DFT results

Crystal & System & Theory & Remark & Infrared intensity per cell for polarization perpendicular to the surface [km/mol] \\
\hline
α-cristobalite SiO2(101) with 4.9 single silanols per nm² & band of the torsion of OH bonded to Si (2 modes per cell) at the reacting site before the step O-HfCl3* + glycol → O-HfCl2(OCH2CH2OH)* + HCl (earlier: HfCl4 binds at O-H and loses Cl as HCl), 1.6 nm² cell & PBEsol & not checked against measurements; less sure, as it couples to atoms that were held & 18 \\